When WZnSi2 in I-4m2 (on the lattice of WZnAl2) is calculated with GGA-PBEsol, the average nearest-neighbour interatomic distance is 2.613 angstrom and the mean bond length between the Si site and its 12 nearest neighbours is 2.742 angstrom.
When A15 Ti3Ir in Pm-3n (+2.25% uniaxial strain along [110], other dimensions held) is calculated with r²SCAN, the average nearest-neighbour interatomic distance is 2.574 angstrom, the shortest Ir–neighbor distance in the first coordination shell is 2.750 angstrom and the longest center-to-vertex distance in the Ir coordination polyhedron is 2.896 angstrom.
When WTi8 in I4/mmm (on the lattice of WMo8) is calculated with r²SCAN, the average nearest-neighbour interatomic distance is 2.678 angstrom and the mean bond length between the Ti site and its 8 nearest neighbours is 2.741 angstrom.
We ran rVV10 on LaYH2I4 in C2/m (on the lattice of LaScH2I4) and found that its average nearest-neighbour interatomic distance is 2.712 angstrom and its mean bond length between the Y site and its 3 nearest neighbours is 2.269 angstrom.
When scandium trichloride in Pmmn (on the lattice of YCl3) is calculated with HSE06+D3, the average nearest-neighbour interatomic distance is 2.565 angstrom and the mean bond length between the Sc site and its 6 nearest neighbours is 2.567 angstrom.
We ran GGA-PBEsol on CoCu3 in Pm-3m (spins up-up-down-down) and found that its average nearest-neighbour interatomic distance is 2.505 angstrom.
When Ga2Sb4P5As in P3m1 (on the lattice of Ga2Al4P5As) is calculated with GGA-PBEsol, the average nearest-neighbour interatomic distance is 2.522 angstrom and the mean bond length between the Sb site and its 4 nearest neighbours is 2.624 angstrom.
We ran r²SCAN on inverse perovskite Yb3AlC (remark: doubtful: two programs disagree under PBEsol) and found that its average nearest-neighbour interatomic distance is 2.685 angstrom, its unit cell dimension a is 4.959 angstrom and its mean bond length between the Al site and its 12 nearest neighbours is 3.506 angstrom.
When WTi2S6 in P-6m2 (on the lattice of WMo2S6) is calculated with r2SCAN+D3(BJ), the average nearest-neighbour interatomic distance is 2.394 angstrom and the mean bond length between the Ti site and its 6 nearest neighbours is 2.389 angstrom.
We ran GGA-PBEsol on Ta2Ag9Ni in P4/mmm (on the lattice of Ta2Pt9Ni) and found that its average nearest-neighbour interatomic distance is 2.725 angstrom and its mean bond length between the Ag site and its 12 nearest neighbours is 2.766 angstrom.
When SrMgNi4Sn2 in R-3m (on the lattice of SrMgPd4Sn2) is calculated with r²SCAN (remark: doubtful: a control may not isolate what it is meant to, or may not be quite as described), the average nearest-neighbour interatomic distance is 2.587 angstrom and the mean distance between the Ni site and its first-shell neighbors is 2.954 angstrom.
We ran r²SCAN on Pd7Al in I4/mmm (on the lattice of Ag7Al) and found that its average nearest-neighbour interatomic distance is 2.831 angstrom and its mean bond length between the Pd site and its 12 nearest neighbours is 2.893 angstrom.
We ran r²SCAN on Au2Co2TeO6 in C2/m (on the lattice of Ag2Co2TeO6) and found that its average nearest-neighbour interatomic distance is 1.987 angstrom and its mean bond length between the Au site and its 2 nearest neighbours is 2.074 angstrom.
We ran HSE on La4PdO7 in C2/m (+1% uniaxial strain along [001], other dimensions held) and found that its average nearest-neighbour interatomic distance is 2.235 angstrom, its shortest Pd–neighbor distance in the first coordination shell is 2.023 angstrom and its longest center-to-vertex distance in the Pd coordination polyhedron is 2.030 angstrom.
We ran HSE06+D3 on C16H10HgN4S4 in C2 (-2.4% biaxial strain in the (001) plane, other dimensions held) and found that its average nearest-neighbour interatomic distance is 1.257 angstrom, its shortest S–neighbor distance in the first coordination shell is 1.631 angstrom and its longest center-to-vertex distance in the S coordination polyhedron is 1.720 angstrom.
We ran r²SCAN on Au3Mg in I4/mmm (+2% uniaxial strain along [001], other dimensions held) and found that its average nearest-neighbour interatomic distance is 2.896 angstrom, its shortest Mg–neighbor distance in the first coordination shell is 2.896 angstrom and its longest center-to-vertex distance in the Mg coordination polyhedron is 2.937 angstrom.